DFT results

Formula, Symmetry, Functional, Remark, Result
CuMgMn3O12Ti3, P1, r²SCAN, the magnetic order is undecided, magnetic moment per atom 0.00 Bohr magnetons per atom
Mn4Rh, Cmmm, r²SCAN, -, volumetric mass density 7.61 g/cc; E_hull (compound itself excluded from the hull) 13 meV atom⁻¹; E_coh 3.92 eV atom⁻¹; electronic density of states at the Fermi level N(EF) 0.47 per eV per atom
Au4CaLa2Sn3, P3m1, r²SCAN, -, V/N 25.7 Å^3/atom
AuBiNa2, Cmcm, r2SCAN+rVV10, -, volumetric mass density 7.19 g/cc; E_hull (compound itself excluded from the hull) -20 meV atom⁻¹; E_coh 2.57 eV atom⁻¹